Calculated properties

MACE-MPA-0+D3(BJ) (machine-learned potential) run on tetradymite-type Sb₂SeTe₂ (space group R3̄m) finished: lowest zone-centre optic mode frequency (negative when imaginary) = 53.38 cm-1
r2SCAN+D4 run on B2 KH, biaxial ε∥ = +1.2%, (001) plane finished: ΔE vs. the undeformed cell = 0.920 meV per atom, avg. in-plane stress (+ = tension) = 0.637 GPa
HSE06 run on AgIr₂Cu (space group P4/mmm) (remark: without LO-TO splitting) finished: top zone-centre optical mode = 231 cm-1
r2SCAN run on Ga2NAs (space group P3m1), +1% biaxial strain in the (0001) plane finished: lattice parameter along the a axis = 3.620 Å, unit-cell parameter c = 5.973 Å, calculated density = 5.595 g/cm^3, average nearest-neighbour interatomic distance = 2.099 Å, distance from arsenic to the closest atom in its first coordination shell = 2.342 Å, distance from As to its farthest first-shell neighbor = 2.450 Å
PBEsol run on TiCuAl (space group P6₃/mmc) finished: elastic stiffness constant C33 = 173.0 GPa, elastic stiffness constant C44 = 72.84 GPa, Drude plasma energy ħω_p averaged over directions = 4.085 eV, in-plane Drude plasma frequency = 2.614 eV, ħω_p,c = 6.033 eV, (ρλ)_avg over directions = 8.846 10⁻¹⁶ Ω m²
r2SCAN run on BaSrNi₂Si₂ (space group Imma) finished: V/N = 25.3 Å³ per atom
LAK run on TaRuIrCu (space group Pmmm) finished: heat of formation = -0.35 eV per atom
PET-OMat-S (machine-learned potential) run on V₄N₃ (space group I4/mmm) finished: heat of formation = -1.04 eV per atom